With r2SCAN, we obtain for H_i near the HfO2/GaAs(001) interface with Ga termination (0.1 Å into the amorphous HfO2 from interface 2, the lower cation-terminated (001) face of GaAs against HfO2, bonded to 1 O at charge +1, bonded to 1 Ga + 1 Hf at charge -1) (remark: one site in one model; a metastable level in HSE06; the H stays a proton, with its electrons on the stack's own atoms; the same calculation in HSE06 missed its lab check) a Fermi level position above the GaAs VBM where the stable charge state changes between 0 and -1 of 0.24 eV.